First-principles data

compound	symmetry	case	method	remark	result
iridium monoboride	P63/mmc	neutral H interstitial (H_i), 32-atom cell	TASK	-	D(E) averaged from about 0.4 eV below to about 0.4 eV above E_F 0.158 states/eV per atom
SnNbS3Se	P3m1	-	optB88-vdW	-	D(E) averaged from about 0.4 eV below to about 0.4 eV above E_F 0.358 states/eV per atom
Ru3Mo2Si3Ge2	P2/m	neutral vacancy on the Ru sublattice (V_Ru) (next to 2 Ge, 2 Mo, 4 Ru and 6 Si), 30-atom cell	vdW-DF3-opt2	-	D(E) averaged from about 0.4 eV below to about 0.4 eV above E_F 0.586 states/eV per atom
Nb-Rh compound Nb13Rh3	Amm2	-	r²SCAN+D3(BJ)-ATM	-	D(E) averaged from about 0.4 eV below to about 0.4 eV above E_F 0.798 states/eV per atom
Au-Cu-Sn compound AuCuSn2	P-1	-	PBEsol	-	D(E) averaged from about 0.4 eV below to about 0.4 eV above E_F 0.360 states/eV per atom
Ru-Pt-Pd compound RuPt4Pd	P4/mmm	-	N12	-	D(E) averaged from about 0.4 eV below to about 0.4 eV above E_F 1.350 states/eV per atom
ScFeSi (scandium iron silicide)	P-62m	-	LDA	-	D(E) averaged from about 0.4 eV below to about 0.4 eV above E_F 0.703 states/eV per atom; max. atomic spin moment m_s 0.000 μ_B
La2Ni4AuSb3	P-4m2	Hg substituting for Au, 1 in 4	WC	-	D(E) averaged from about 0.4 eV below to about 0.4 eV above E_F 0.593 states/eV per atom
ordered W0.75Mo0.25O2	Cm	neutral vacancy on the O sublattice (V_O) (site 4 of 8), 36-atom cell	PBEsol	-	D(E) averaged from about 0.4 eV below to about 0.4 eV above E_F 0.311 states/eV per atom
Sr2Pt4Al3Si (strontium platinum aluminum silicide)	C222	Cd atom occupying an Al lattice site (Cd_Al) (4-fold site), 1 in 9	r2SCAN	-	D(E) averaged from about 0.4 eV below to about 0.4 eV above E_F 0.421 states/eV per atom
Ti-Ta-Mn compound TiTa3Mn8	P3m1	-	OFR2	-	D(E) averaged from about 0.4 eV below to about 0.4 eV above E_F 1.179 states/eV per atom; spin polarization around the Fermi energy 11.21 %; max. atomic spin moment m_s 1.144 μ_B
La-Pt-Pd-Al compound La2PtPd3Al4	P-4m2	-	r²SCAN-L	-	D(E) averaged from about 0.4 eV below to about 0.4 eV above E_F 0.725 states/eV per atom
Ag-Zn-In compound Ag3ZnIn3	P63/mmc	-	r2SCAN	-	D(E) averaged from about 0.4 eV below to about 0.4 eV above E_F 0.307 states/eV per atom
Y-Ir-Ga compound Y5Ir2Ga	Fmmm	Zn atom occupying a Ga lattice site (Zn_Ga), 1 in 4	PBEsol	-	D(E) averaged from about 0.4 eV below to about 0.4 eV above E_F 0.913 states/eV per atom
ScPd5As (scandium palladium arsenide)	P4/mmm	Si atom occupying an As lattice site (Si_As), 1 in 4	LDA	-	D(E) averaged from about 0.4 eV below to about 0.4 eV above E_F 0.222 states/eV per atom
CaScHf2N4 (calcium scandium hafnium nitride)	Imma	neutral vacancy on the Hf sublattice (V_Hf) (site 2 of 2), 32-atom cell	HSE12s	-	D(E) averaged from about 0.4 eV below to about 0.4 eV above E_F 0.019 states/eV per atom
K3TiNb2O9	P-3m1	neutral Nb-on-K antisite (site 2 of 2), 30-atom cell	mBEEF	-	D(E) averaged from about 0.4 eV below to about 0.4 eV above E_F 0.062 states/eV per atom
ZrGaSe	P4/nmm	-	LDA	-	D(E) averaged from about 0.4 eV below to about 0.4 eV above E_F 0.511 states/eV per atom
Mg2La	P63/mmc	Cd substituting for Mg (site 1 of 2), 1 in 24	HSE06	-	D(E) averaged from about 0.4 eV below to about 0.4 eV above E_F 0.813 states/eV per atom
La-Ir compound La7Ir3	P63mc	neutral interstitial Ir (Ir_i), 40-atom cell	HISS	-	D(E) averaged from about 0.4 eV below to about 0.4 eV above E_F 0.816 states/eV per atom
CaPdGa2Si (calcium palladium gallium silicide)	C2	-	r2SCAN	-	D(E) averaged from about 0.4 eV below to about 0.4 eV above E_F 0.287 states/eV per atom; isotropic shear modulus μ (Hill approximation) 38.94 GPa; aggregate Young's modulus Y (VRH) 102.0 GPa; Poisson's ratio (Hill) 0.309; polycrystalline longitudinal sound velocity 4.959 km s⁻¹; transverse elastic wave velocity in the polycrystal 2.606 km s⁻¹
WCoSrBaO6	F-43m	neutral interstitial O (O_i), 40-atom cell	PBEsol	not the ground state	D(E) averaged from about 0.4 eV below to about 0.4 eV above E_F 0.327 states/eV per atom; spin polarization around the Fermi energy -89.06 %; total spin moment m_s of the cell 12 μ_B; max. atomic spin moment m_s 2.598 μ_B
Zr3Ta2AlC2	P3m1	neutral Zr vacancy (site 3 of 3), 32-atom cell	rev-vdW-DF2	-	D(E) averaged from about 0.4 eV below to about 0.4 eV above E_F 0.616 states/eV per atom
Mo-Pt-Cu compound MoPt2Cu	P4/mmm	W atom occupying a Mo lattice site (W_Mo), 1 in 8	r²SCAN+SOC	-	D(E) averaged from about 0.4 eV below to about 0.4 eV above E_F 0.548 states/eV per atom
La3Ru2Zn9	C2/m	neutral O interstitial, 28-atom cell	optB88-vdW	-	D(E) averaged from about 0.4 eV below to about 0.4 eV above E_F 0.584 states/eV per atom
PdAl2	Fm-3m	-	r²SCAN-L	-	D(E) averaged from about 0.4 eV below to about 0.4 eV above E_F 0.402 states/eV per atom
Ac-La compound Ac3La	Pm-3m	-	r2SCAN	-	D(E) averaged from about 0.4 eV below to about 0.4 eV above E_F 1.572 states/eV per atom; isotropic shear modulus μ (Hill approximation) 9.61 GPa; aggregate Young's modulus Y (VRH) 25.18 GPa; mixing energy relative to Ac and La in the Fm-3m structure 7.499 meV atom⁻¹; Poisson's ratio (Hill) 0.311; polycrystalline longitudinal sound velocity 2.119 km s⁻¹
V-Ir-Al compound V2Ir3Al	P4/mmm	In atom occupying an Al lattice site (In_Al), 1 in 4	PBEsol	-	D(E) averaged from about 0.4 eV below to about 0.4 eV above E_F 0.809 states/eV per atom
Ta-Mo-Rh compound Ta3Mo2Rh	P4/mmm	Fe atom occupying a Mo lattice site (Fe_Mo), 1 in 8	SOGGA	-	D(E) averaged from about 0.4 eV below to about 0.4 eV above E_F 0.655 states/eV per atom; spin polarization around the Fermi energy 1.16 %; total spin moment m_s of the cell 0.117 μ_B; max. atomic spin moment m_s 0.184 μ_B
HfOsP (hafnium osmium phosphide)	P31m	neutral Os-on-Hf antisite defect (Os_Hf), 27-atom cell	MS-B86bl	-	D(E) averaged from about 0.4 eV below to about 0.4 eV above E_F 0.409 states/eV per atom
CaPd2O4 (calcium palladium oxide)	I41/a	neutral vacancy on the Ca sublattice (V_Ca), 28-atom cell	PBEsol	doubtful: it relaxed to a cell whose proportions differ from the given one's by over 8%	D(E) averaged from about 0.4 eV below to about 0.4 eV above E_F 0.793 states/eV per atom
Ca-Pt-Ni compound Ca3Pt2Ni7	R-3m	neutral vacancy on the Ca sublattice (V_Ca) (16-fold site), 36-atom cell	HSE12	-	D(E) averaged from about 0.4 eV below to about 0.4 eV above E_F 0.224 states/eV per atom; spin polarization around the Fermi energy 3.42 %; max. atomic spin moment m_s 1.051 μ_B